Computed values

[RPA@PBEsol] Ir2Al2Ge [P-3m1] (remark: doubtful: it includes the strain energy of another functional's geometry): formation energy = -0.6 eV atom⁻¹
[r²SCAN+D3(BJ)] YOI [Pmmn]: formation energy = -3.1 eV atom⁻¹
[HSE06 hybrid DFT] Ti2CN [Cmc2_1] (remark: doubtful: it includes the strain energy of another functional's geometry): formation energy = -0.9 eV atom⁻¹
[PET-MAD-S 1.6 (machine-learned potential)] KLi2SbSe3S [Cm]: formation energy = -1.0 eV atom⁻¹